DFT results

According to PBE0-D3(BJ)//ωB97X-D3(BJ), the gas-phase ion-pair formation e⁻ + CuEt → Cu⁻ + C2H5⁺ + e⁻ (remark: not checked against measurements) has a thermochemical threshold energy at 0 K of 9.13 eV. At the B2GP-PLYP-D3(BJ)//ωB97X-D3(BJ) level, the gas-phase dissociative ionization e⁻ + In(acac) → In⁺ + acac + 2 e⁻ (acac: acetylacetonato) (remark: not checked against measurements) shows a thermochemical threshold energy at 0 K of 9.77 eV. According to B2GP-PLYP-D3(BJ)//ωB97X-D3(BJ), the reaction SiH<sub>2</sub>BrI(g) + e⁻ → SiH<sub>2</sub>I(g) + Br⁻(g) (remark: not checked against measurements) has a thermochemical threshold energy at 0 K of 0.58 eV. At the ωB97M-V//ωB97X-D3(BJ) level, ion-pair production in the gas phase (e + SnH<sub>2</sub>(OH<sub>2</sub>) → SnH(OH<sub>2</sub>)⁺ + H⁻ + e) (remark: not checked against measurements) shows a thermochemical threshold energy at 0 K of 8.18 eV. According to PBE0-D3(BJ)//ωB97X-D3(BJ), the reaction H<sub>2</sub>NCH<sub>2</sub>CH<sub>2</sub>NH<sub>2</sub>(g) + e⁻ → NH<sub>2</sub>CH<sub>2</sub>CH<sub>2</sub>NH(g) + H⁻(g) (parent molecule: ethylenediamine) (remark: not checked against measurements) has a thermochemical threshold energy at 0 K of 3.46 eV. According to B2GP-PLYP-D3(BJ)//ωB97X-D3(BJ), the gas-phase electron-impact dissociative ionization Ge(CF<sub>3</sub>) + e⁻ → CF<sub>3</sub>⁺ + Ge + 2e⁻ (remark: not checked against measurements; an atom's spin-orbit lowering may be too small) has a thermochemical threshold energy at 0 K of 11.61 eV. At the B2GP-PLYP-D3(BJ)//ωB97X-D3(BJ) level, the gas-phase dissociative electron attachment e⁻ + SnMe3(CF3) → SnMe2(CF3) + CH3⁻ (remark: not checked against measurements) shows a thermochemical threshold energy at 0 K of 3.00 eV. According to B2GP-PLYP-D3(BJ)//ωB97X-D3(BJ), the gas-phase dissociative electron attachment e⁻ + PH2(tBu) → PH(tBu)⁻ + H (remark: not checked against measurements) has a thermochemical threshold energy at 0 K of 2.37 eV. At the r2SCAN-D4//ωB97X-D3(BJ) level, the gas-phase dissociative electron attachment e⁻ + SiPhCl3 → SiCl3 + Ph⁻ (remark: not checked against measurements) shows a thermochemical threshold energy at 0 K of 3.15 eV. According to r2SCAN-D4//ωB97X-D3(BJ), the process SnH(g) + e⁻ → Sn⁺(g) + H(g) + 2e⁻ (remark: not checked against measurements) has a thermochemical threshold energy at 0 K of 9.78 eV. According to B2GP-PLYP-D3(BJ)//ωB97X-D3(BJ), the gas-phase dissociative electron attachment e⁻ + 1,2,4,5-C6H2F4 → C6H2F3⁻ (SMILES Fc1[c]cc(F)c(F)c1) + F (parent molecule: 1,2,4,5-tetrafluorobenzene) (remark: not checked against measurements) has a thermochemical threshold energy at 0 K of 3.10 eV. At the r2SCAN-D4//ωB97X-D3(BJ) level, the gas-phase electron-impact dissociative ionization AlH<sub>2</sub>(NCO) + e⁻ → H⁺ + AlH(NCO) + 2e⁻ (remark: not checked against measurements) shows a thermochemical threshold energy at 0 K of 17.01 eV. According to B2GP-PLYP-D3(BJ)//ωB97X-D3(BJ), the gas-phase dissociative ionization e⁻ + MoCl3(PMe3)2 → MoCl3(PMe3)⁺ + PMe3 + 2 e⁻ (remark: not checked against measurements) has a thermochemical threshold energy at 0 K of 8.06 eV. According to r2SCAN-D4//ωB97X-D3(BJ), the gas-phase dissociative ionization e⁻ + AlFBr → AlF + Br⁺ + 2 e⁻ (remark: not checked against measurements) has a thermochemical threshold energy at 0 K of 14.40 eV. According to CCSD(T)//ωB97X-D3(BJ), the gas-phase dissociative ionization e⁻ + MgO → Mg + O⁺ + 2 e⁻ (remark: not checked against measurements) has a thermochemical threshold energy at 0 K of 15.70 eV. At the ωB97M-V//ωB97X-D3(BJ) level, the MoCl⁻ + CO channel of dissociative attachment to MoCl(CO) in the gas phase (remark: not checked against measurements; a ground state's spin is unsure) shows a thermochemical threshold energy at 0 K of 0.21 eV. At the ωB97M-V//ωB97X-D3(BJ) level, the gas-phase dissociative electron attachment e⁻ + TaF4(SMe) → TaF3(SMe) + F⁻ (remark: not checked against measurements) shows a thermochemical threshold energy at 0 K of 2.57 eV. According to CCSD(T)//ωB97X-D3(BJ), the gas-phase dissociative electron attachment e⁻ + SiMe2(OiPr) → SiMe(OiPr) + CH3⁻ (remark: not checked against measurements) has a thermochemical threshold energy at 0 K of 2.09 eV. At the B2GP-PLYP-D3(BJ)//ωB97X-D3(BJ) level, the gas-phase dissociative ionization e⁻ + PhCOOH → C7H5O (SMILES O=[C]c1ccccc1) + OH⁺ + 2 e⁻ (parent molecule: benzoic acid) (remark: this method's mean absolute error is over its lab check's limit) shows a thermochemical threshold energy at 0 K of 17.51 eV. At the PBE0-D3(BJ)//ωB97X-D3(BJ) level, the gas-phase dissociative ionization e⁻ + BMe2(NHtBu) → BMe(NHtBu) + CH3⁺ + 2 e⁻ (remark: not checked against measurements) shows a thermochemical threshold energy at 0 K of 14.14 eV. At the CCSD(T)//ωB97X-D3(BJ) level, the gas-phase dissociative electron attachment e⁻ + Si(allyl)H3 → Si(allyl)H2 + H⁻ (remark: not checked against measurements) shows a thermochemical threshold energy at 0 K of 3.30 eV. According to PBE0-D3(BJ)//ωB97X-D3(BJ), e + PtBr<sub>2</sub>(CO) → CO + PtBr<sub>2</sub>+ + 2e (dissociative ionization, gas phase) (remark: not checked against measurements; a ground state's spin is unsure) has a thermochemical threshold energy at 0 K of 11.80 eV. According to ωB97M-V//ωB97X-D3(BJ), the gas-phase dissociative electron attachment e⁻ + CH2=NH → CH2⁻ + NH (parent molecule: methanimine) (remark: not checked against measurements) has a thermochemical threshold energy at 0 K of 6.09 eV. At the r2SCAN-D4//ωB97X-D3(BJ) level, the gas-phase dissociative electron attachment e⁻ + AlOCl2 → AlOCl⁻ + Cl (remark: not checked against measurements) shows a thermochemical threshold energy at 0 K of 1.57 eV. According to B2GP-PLYP-D3(BJ)//ωB97X-D3(BJ), the gas-phase dissociative electron attachment e⁻ + TiCl3(OEt) → TiCl2(OEt)⁻ + Cl (remark: not checked against measurements) has a thermochemical threshold energy at 0 K of 2.96 eV. According to PBE0-D3(BJ)//ωB97X-D3(BJ), dissociative attachment of an electron to an isolated Sn(SH) molecule yielding SH⁻ and atomic Sn (remark: not checked against measurements; an atom's spin-orbit lowering may be too small) has a thermochemical threshold energy at 0 K of 0.83 eV. According to ωB97M-V//ωB97X-D3(BJ), the gas-phase dissociative ionization e⁻ + MoCl(NMe2) → Mo(NMe2)⁺ + Cl + 2 e⁻ (remark: not checked against measurements) has a thermochemical threshold energy at 0 K of 10.73 eV. At the CCSD(T)//ωB97X-D3(BJ) level, the gas-phase dissociative ionization e⁻ + BBr3(CO) → BBr3⁺ + CO + 2 e⁻ (remark: not checked against measurements) shows a thermochemical threshold energy at 0 K of 10.45 eV. At the CCSD(T)//ωB97X-D3(BJ) level, the gas-phase ion-pair formation e⁻ + ZrCpH3 → ZrCpH2⁺ + H⁻ + e⁻ (remark: not checked against measurements) shows a thermochemical threshold energy at 0 K of 8.70 eV. At the PBE0-D3(BJ)//ωB97X-D3(BJ) level, the gas-phase dissociative electron attachment e⁻ + MoCpBr → MoCp + Br⁻ (remark: not checked against measurements) shows a thermochemical threshold energy at 0 K of 1.42 eV. At the B2GP-PLYP-D3(BJ)//ωB97X-D3(BJ) level, the gas-phase dissociative ionization e⁻ + Mo(tBu)Cl5 → MoCl5 + tBu⁺ + 2 e⁻ (remark: not checked against measurements; the neutral has a lower form) shows a thermochemical threshold energy at 0 K of 7.21 eV. According to B2GP-PLYP-D3(BJ)//ωB97X-D3(BJ), the gas-phase dissociative electron attachment e⁻ + GaMe2(NEtMe) → GaMe2⁻ + NEtMe (remark: not checked against measurements) has a thermochemical threshold energy at 0 K of 2.53 eV.